Simulation summary

orthorhombic MnTaAsO₂ in Cmcm / r²SCAN / site magnetic moment (max.): 3.71 μB / saturation magnetization: 0.00 T / abs(P(EF)): 0.0 % / energy gain of the FM state over the most stable alternative spin configuration: -513 meV per magnetic atom
KSrOsO4 in P4/nmm / r²SCAN / site magnetic moment (max.): 1.05 μB / saturation magnetization: 0.00 T / energy gain of the FM state over the most stable alternative spin configuration: -165 meV per magnetic atom
tetragonal cesium gadolinium aluminum telluride (Cs₂GdAlTe₄) in I-42m / r2SCAN+rVV10 (remark: the magnetic order is undecided) / site magnetic moment (max.): 7.05 μB / saturation magnetization: 0.26 T / energy gain of the FM state over the most stable alternative spin configuration: 0.0 meV per magnetic atom
BaMnFe3O7 in P21 / r2SCAN+U / site magnetic moment (max.): 3.92 μB / saturation magnetization: 0.00 T / energy gain of the FM state over the most stable alternative spin configuration: -240 meV per magnetic atom
monoclinic bismuth manganese iron oxide (Bi₂MnFeO₆) in Cm / r2SCAN+U+rVV10 / site magnetic moment (max.): 3.82 μB / saturation magnetization: 0.00 T / energy gain of the FM state over the most stable alternative spin configuration: -86 meV per magnetic atom
orthorhombic intermetallic Y₆Co₂In in Immm / r²SCAN / site magnetic moment (max.): 1.23 μB / saturation magnetization: 0.02 T / abs(P(EF)): 0.0 % / energy gain of the FM state over the most stable alternative spin configuration: 5 meV per magnetic atom
triclinic manganese niobium oxide (MnNbO₄) in P-1 / r²SCAN / site magnetic moment (max.): 3.23 μB / saturation magnetization: 0.00 T / energy gain of the FM state over the most stable alternative spin configuration: -26 meV per magnetic atom
trigonal cesium copper chloride (CsCuCl₃) in P-3 / r2SCAN+rVV10 (remark: the magnetic order is undecided) / site magnetic moment (max.): 0.56 μB / saturation magnetization: 0.02 T / energy gain of the FM state over the most stable alternative spin configuration: -4 meV per magnetic atom [experiment: CsCuCl3 (hexagonal, P6122): ordered moment 0.58 μB (for Cu, 4.2 K)]
tetragonal lithium gold oxide (Li₂AuO₂) in I4/mmm / r²SCAN / site magnetic moment (max.): 0.21 μB / saturation magnetization: 0.00 T / abs(P(EF)): 0.0 % / energy gain of the FM state over the most stable alternative spin configuration: -1 meV per magnetic atom
Nb3Ni4Sb4 in P-43m / r²SCAN / site magnetic moment (max.): 0.23 μB / saturation magnetization: 0.07 T / abs(P(EF)): 32 % / energy gain of the FM state over the most stable alternative spin configuration: 2 meV per magnetic atom
monoclinic U₂AsP in P2/m / r²SCAN / site magnetic moment (max.): 2.38 μB / abs(P(EF)): 59 %
monoclinic potassium copper iron oxide (KCuFe₂O₄) in C2/m / r²SCAN / site magnetic moment (max.): 3.45 μB / saturation magnetization: 0.00 T / energy gain of the FM state over the most stable alternative spin configuration: -453.2 meV per magnetic atom
tetragonal lithium nickel aluminum oxide (LiNi₂AlO₄) in I4/mmm / r2SCAN+U / site magnetic moment (max.): 1.64 μB / saturation magnetization: 0.00 T / energy gain of the FM state over the most stable alternative spin configuration: -115.7 meV per magnetic atom
D019 Co3Pt in P63/mmc / GGA-PBE / site magnetic moment (max.): 1.85 μB / saturation magnetization: 1.35 T / abs(P(EF)): 49 % / energy gain of the FM state over the most stable alternative spin configuration: 85 meV per magnetic atom [experiment: saturation magnetisation 1.382 T (hexagonal)]
hexagonal manganese iron antimonide (Mn₃FeSb₄) in P6₃/mmc / r²SCAN / site magnetic moment (max.): 3.80 μB / saturation magnetization: 0.96 T / abs(P(EF)): 33 % / energy gain of the FM state over the most stable alternative spin configuration: 22 meV per magnetic atom
orthorhombic sodium copper vanadium sulfide (NaCuVS₃) in Pnma / r²SCAN (remark: the magnetic order is undecided) / site magnetic moment (max.): 1.07 μB / saturation magnetization: 0.10 T
trigonal titanium vanadium selenide (TiVSe₂) in P-3m1 / r²SCAN / site magnetic moment (max.): 2.35 μB / saturation magnetization: 0.00 T / abs(P(EF)): 0.0 % / energy gain of the FM state over the most stable alternative spin configuration: -123.1 meV per magnetic atom
NaBaFe2O6 in P4/mmm / r²SCAN / site magnetic moment (max.): 2.97 μB / saturation magnetization: 0.81 T / abs(P(EF)): 42 % / energy gain of the FM state over the most stable alternative spin configuration: 71 meV per magnetic atom
triclinic LiMnVO₄F in P-1 / r2SCAN+U / site magnetic moment (max.): 3.33 μB / saturation magnetization: 0.00 T / energy gain of the FM state over the most stable alternative spin configuration: -28 meV per magnetic atom
orthorhombic iron thorium sulfide (FeThS₃) in Cmcm / r2SCAN+rVV10 / site magnetic moment (max.): 3.32 μB / saturation magnetization: 0.00 T / energy gain of the FM state over the most stable alternative spin configuration: -82 meV per magnetic atom
LiMnNiSn in F-43m / GGA-PBE / site magnetic moment (max.): 3.64 μB / saturation magnetization: 0.81 T / abs(P(EF)): 100 % / energy gain of the FM state over the most stable alternative spin configuration: 171 meV per magnetic atom
orthorhombic MnFeSiO₄ in Imma / r2SCAN+U / site magnetic moment (max.): 4.22 μB / saturation magnetization: 0.00 T / energy gain of the FM state over the most stable alternative spin configuration: -23 meV per magnetic atom
tetragonal intermetallic YMn₄Cu₄Al₄ in I4/mmm / r²SCAN / site magnetic moment (max.): 3.73 μB / saturation magnetization: 0.00 T / abs(P(EF)): 0.0 % / energy gain of the FM state over the most stable alternative spin configuration: -161.2 meV per magnetic atom
SrCuIO6 in P2/m / r²SCAN / site magnetic moment (max.): 0.96 μB / saturation magnetization: 0.00 T / energy gain of the FM state over the most stable alternative spin configuration: -52 meV per magnetic atom